## CsNaCdO2 (space group C2/m)
GGA-PBEsol results
atomic volume: 18.6 A^3/atom

## NaAlTe2 (space group P-4m2)
GGA-PBEsol results
atomic volume: 33.8 A^3/atom